- amorphous InGaZnO4 with a low mass density of 5.24 g cm⁻³, Ga atom (neighbours O at 1.83, 1.84 and 1.86 Å; H at 1.63 Å; nearest metal Zn at 3.10 Å; 1.63 Å from the defect) at an O vacancy holding one H (charge -1; as H on metal; the missing O was bonded to 1 In, 1 Ga and 1 Zn; nearest metals Zn at 1.6 Å, Ga at 2.1 Å, In at 2.7 Å, In at 3.6 Å and In at 3.7 Å): r²SCAN ΔSCF (remark: not checked against measurements; a learned potential made the glass; metals trap two of the electrons, and in HSE06 such forms are almost never as stable as charge +1; includes a lasting rearrangement of the glass; without the cell's charged background, about 0.2 eV higher per unit of positive charge) core-level Ga 2p binding-energy shift (relative to its element's mean in the defect-free film) 0.53 eV